tetragonal Ga2AlP3 (space group #119), +3% (001) biaxial strain by DFT (PBEsol) → wavenumber of the lowest-lying optical phonon at the Brillouin zone centre (negative if imaginary) 94.77 cm^-1
rock-salt lanthanum arsenide, uniaxial ε_[111] = +1%, ε_⊥ = 0 by DFT (PBEsol) → wavenumber of the lowest-lying optical phonon at the Brillouin zone centre (negative if imaginary) 126.0 cm^-1
tetragonal Pb2MnBa (space group #139) by PET-OMat-S (machine-learned potential) → wavenumber of the lowest-lying optical phonon at the Brillouin zone centre (negative if imaginary) 16.10 cm^-1
monoclinic Cd3Zn2Mg3Se8 (space group #6) by PET-OMat-S (machine-learned potential) → wavenumber of the lowest-lying optical phonon at the Brillouin zone centre (negative if imaginary) 31.93 cm^-1
orthorhombic Al3As2Sb (space group #44), +2.4% [100] uniaxial strain by PET-MAD-S 1.6+D3(BJ) (machine-learned potential) → wavenumber of the lowest-lying optical phonon at the Brillouin zone centre (negative if imaginary) 78.71 cm^-1
rhombohedral SnSi5N8 (space group #166) by DFT (PBEsol) → wavenumber of the lowest-lying optical phonon at the Brillouin zone centre (negative if imaginary) 175.0 cm^-1, mean electronic dielectric constant ε_∞ 5.689, isotropically averaged refractive index n(λ → ∞) 2.385, refractive index difference n_e − n_o 0.070
tin disulfide (SnS2), free-standing 2D crystal, ε_biax = +1.5% in plane by r2SCAN meta-GGA → wavenumber of the lowest-lying optical phonon at the Brillouin zone centre (negative if imaginary) 197.3 cm^-1
trigonal HgZn2SeTe2 (space group #156) by SevenNet-0 (machine-learned potential) → wavenumber of the lowest-lying optical phonon at the Brillouin zone centre (negative if imaginary) 27.26 cm^-1
tetragonal AgCsO (space group #139), initially I4/mmm by DFT (PBEsol) → wavenumber of the lowest-lying optical phonon at the Brillouin zone centre (negative if imaginary) 34.33 cm^-1, mean electronic dielectric constant ε_∞ 4.013, isotropically averaged refractive index n(λ → ∞) 2.003
orthorhombic Sn3Zr2O10 (space group #65) by DFT (PBE) → wavenumber of the lowest-lying optical phonon at the Brillouin zone centre (negative if imaginary) 66.07 cm^-1
tetragonal SnZn (space group #119) by PET-MAD-S 1.6 (machine-learned potential) → wavenumber of the lowest-lying optical phonon at the Brillouin zone centre (negative if imaginary) 33.39 cm^-1
alpha-lithium aluminate, -1.5% [0001] uniaxial strain by DFT (PBE) → wavenumber of the lowest-lying optical phonon at the Brillouin zone centre (negative if imaginary) 253.4 cm^-1, mean electronic dielectric constant ε_∞ 3.103
cubic lithium bismuthide, (001) biaxial strain, ε_∥ = +2.4%, ε_⊥ = 0 by CHGNet 0.3.0 (machine-learned potential) → wavenumber of the lowest-lying optical phonon at the Brillouin zone centre (negative if imaginary) 87.92 cm^-1
IrCo3GeSi3 (space group R3) by PET-OMat-S (machine-learned potential) → wavenumber of the lowest-lying optical phonon at the Brillouin zone centre (negative if imaginary) 106.5 cm^-1
rhombohedral GaIn2ScO6 (space group #146), -3.6% (0001) biaxial strain by DFT (PBE) → wavenumber of the lowest-lying optical phonon at the Brillouin zone centre (negative if imaginary) 129.8 cm^-1
FeSnF4 (space group Cmmm) by SevenNet-0 (machine-learned potential) → wavenumber of the lowest-lying optical phonon at the Brillouin zone centre (negative if imaginary) 35.70 cm^-1
bct silicon (space group #139) by Tersoff (force field) → wavenumber of the lowest-lying optical phonon at the Brillouin zone centre (negative if imaginary) 227.7 cm^-1
LiNbO3-type magnesium metastannate, -3% [0001] uniaxial strain by DFT (PBEsol) → wavenumber of the lowest-lying optical phonon at the Brillouin zone centre (negative if imaginary) 192.0 cm^-1
titanium nitride (TiN), +1% [001] uniaxial strain by GFN1-xTB (tight binding) → wavenumber of the lowest-lying optical phonon at the Brillouin zone centre (negative if imaginary) 258.2 cm^-1
ruthenium (Ru) by CHGNet 0.3.0 (machine-learned potential) → wavenumber of the lowest-lying optical phonon at the Brillouin zone centre (negative if imaginary) 82.38 cm^-1
trigonal Pb2GeSe3 (space group #164) by DFT-LDA → wavenumber of the lowest-lying optical phonon at the Brillouin zone centre (negative if imaginary) -32.49 cm^-1
CuInSn2P4 (space group I-4) by DFT (PBE) → wavenumber of the lowest-lying optical phonon at the Brillouin zone centre (negative if imaginary) 81.72 cm^-1
orthorhombic InScN2 (space group #31), +0.8% [001] uniaxial strain by r2SCAN meta-GGA → wavenumber of the lowest-lying optical phonon at the Brillouin zone centre (negative if imaginary) 98.59 cm^-1, mean electronic dielectric constant ε_∞ 6.359, isotropically averaged refractive index n(λ → ∞) 2.522
CsCa2Nb3O10 (space group P4/mmm) by DFT (PBE) → wavenumber of the lowest-lying optical phonon at the Brillouin zone centre (negative if imaginary) -132.6 cm^-1